{"formula": "amorphous phase of In-Ga-Zn-O with 3:1:2 cation stoichiometry", "case": "metal with a share of the trapped electrons at interstitial H (charge -1; with two electrons trapped on metals)", "xc": "HSE06 on r2SCAN geometries", "remark": "such values missed their lab check, which had only other elements; a learned potential made the glass; most sites may ionize in a larger cell; some sites aren't minima in HSE06; most sites include a lasting rearrangement of the glass; most sites are probably less stable than at charge +1", "size of the quadrupole coupling C_Q of ¹¹⁵In (mean over the 8 sites where it's bonded to 5 O) [MHz]": 210}